First-principles data

Compound, Symmetry, Functional, Result
Mg5VI12, C2/m, r2SCAN+U+rVV10, "unsigned on-site spin magnetic moment (V, w/ SOC) 2.69 μB"
CaCuAl, No. 57, r2SCAN meta-GGA, Cu 3d electron count per atom (filled states) 9.8; occupied Cu 3d band center relative to the Fermi level -3.45 eV; Al 3p electron count per atom (filled states) 2.9; occupied Al 3p band center relative to the Fermi level -2.79 eV
Y3NiPt2Sn3, P-62m, r2SCAN meta-GGA, volume-normalized absorption cross section of a small nanosphere in water (400–700 nm) 13 μm²/μm³; volume-normalized absorption cross section of a small nanosphere in water (700–1350 nm) 3.9 μm²/μm³
Ba2Al6O11, No. 58, r2SCAN meta-GGA, electron effective mass along the c axis 0.41 mₑ; electron m* (∥ a) 0.42 mₑ; electron effective mass me* along the b direction 0.47 mₑ
NH3BH3, No. 31, r2SCAN+rVV10, average partial charge on nitrogen by Bader partitioning -1.31 e; average partial charge on hydrogen by Bader partitioning -0.10 e; average partial charge on boron by Bader partitioning 1.93 e
LiCoP2O7, No. 1, r2SCAN+U, theoretical band gap 1.68 eV
Pd2AgGa6, C2/m, r2SCAN meta-GGA, rigidity modulus 25.3 GPa; Young's modulus 68.8 GPa; Poisson's ratio 0.36; mass density 8.12 g/cm³; K 69.7 GPa; universal anisotropy index A^U 5.8
K2Hf3OF12, No. 166, r2SCAN meta-GGA, K0 65 GPa
UBrF2, No. 63, r2SCAN+U, theoretical lowest direct bandgap 2.21 eV; theoretical Eg (with SOC) 2.07 eV
Ba2Rh3O8, No. 12, r2SCAN meta-GGA, mean Ba Bader volume 25.2 Å3; mean Rh Bader volume 11.7 Å3; mean O Bader volume 13.3 Å3
LiSbO3, No. 52, r2SCAN + spin-orbit coupling, spin-orbit-induced spin splitting in the valence band 0.00 meV; valence-band spin-splitting coefficient α 0.00 eV Å; spin-orbit-induced spin splitting in the conduction band 0.00 meV; conduction band spin splitting parameter αc 0.00 eV Å
ScTaVO6, No. 102, r2SCAN+U, atomic volume 11.1 Å³ per atom
Hf3Zr2TaN6, C2/m, r2SCAN meta-GGA, maximum ρλ over the transport axes 10.1 ×10⁻¹⁶ Ω m²
Sr2TiO(PO4)2, No. 9, r2SCAN meta-GGA, Pugh's ratio B/G 1.87; longitudinal sound velocity 6.60 km/s; shear-wave speed cs 3.68 km/s; vm 4.10 km/s; Debye temperature 531 K; minimum lattice thermal conductivity 1.5 W m-1 K-1
Hf3Fe2Co, No. 123, r2SCAN meta-GGA, maximum ρλ over the transport axes 18.1 ×10⁻¹⁶ Ω m²
TlBa2LaO5, No. 36, r2SCAN + spin-orbit coupling, spin-orbit-induced spin splitting in the valence band 57 meV; spin-orbit-induced spin splitting in the conduction band 0.00 meV; conduction band spin splitting parameter αc 0.10 eV Å
Cu2NpI6, No. 12, r2SCAN+rVV10, total magnetic moment per atom 0.34 μB per atom
Pd4CuIn3, P4/mmm, r2SCAN meta-GGA, K0 142 GPa
Na2In2Te3S, No. 5, HSE06 hybrid DFT, theoretical band gap 2.24 eV
KTl2VF6, No. 14, r2SCAN+U, E_form -2.71 eV/atom
Ti5Pd6Sn, Immm, r2SCAN meta-GGA, E_form -0.56 eV/atom
CrFe2Zn, Cmm2, r2SCAN meta-GGA, "width of the photon-energy range with hyperbolic dispersion 0.00 eV; mean ε2 over 800–2500 nm (interband only, no Drude term) 50"
Sc12RuAl3, No. 123, r2SCAN meta-GGA, "plasma frequency ωp 1.78 eV; vF,rms 1.84 ×10⁵ m/s; ρ·λ 30.8 ×10⁻¹⁶ Ω m²; minimum plasma frequency 1.62 eV; highest plasma frequency ωp in any direction 1.85 eV; ρ0λ along the best axis 29.1 ×10⁻¹⁶ Ω m²"
LaRhIrAs2, No. 129, r2SCAN meta-GGA, logarithmic volume derivative of the magnetic moment 2.31; K 150 GPa
La5AgPb3, No. 193, r2SCAN meta-GGA, mean La Bader volume 26.7 Å3; mean Ag Bader volume 29.0 Å3; mean Pb Bader volume 43.6 Å3
SrPt2B2C, No. 139, r2SCAN meta-GGA, "CIE L* 75; CIELAB a* (+ red, − green) 1; CIE b* 5; CIELAB chroma C* 5"
Ti6RuAl, No. 12, r2SCAN meta-GGA, density of states at the Fermi energy 0.92 per eV per atom
LaCo2Cu, No. 166, r2SCAN meta-GGA, volume-normalized absorption cross section of a small nanosphere in water (400–700 nm) 17 μm²/μm³; volume-normalized absorption cross section of a small nanosphere in water (700–1350 nm) 4.6 μm²/μm³
ZrPd9Sn2, No. 123, r2SCAN meta-GGA, average partial charge on zirconium by Bader partitioning 1.83 e; average partial charge on palladium by Bader partitioning -0.39 e; average partial charge on tin by Bader partitioning 0.85 e
TlGeICl2, Cm, r2SCAN+rVV10, I 5p electron count per atom (filled states) 5.2; centre of gravity of the occupied I 5p states with respect to the top of the valence band -2.75 eV; Cl 3p electron count per atom (filled states) 5.4; centre of gravity of the occupied Cl 3p states with respect to the top of the valence band -4.07 eV
La2PdCu4Ga3, No. 115, r2SCAN meta-GGA, Cu 3d electron count per atom (filled states) 9.7; occupied Cu 3d band center relative to the Fermi level -3.18 eV; Ga 4s electron count per atom (filled states) 1.3; occupied Ga 4s band center relative to the Fermi level -6.40 eV; Ga 4p electron count per atom (filled states) 2.5; occupied Ga 4p band center relative to the Fermi level -2.40 eV
CrRh6Cu, No. 123, r2SCAN meta-GGA, shortest Cr–Rh bond length 2.65 angstrom; closest Rh–Rh contact distance 2.65 angstrom; shortest Rh–Cu bond length 2.66 angstrom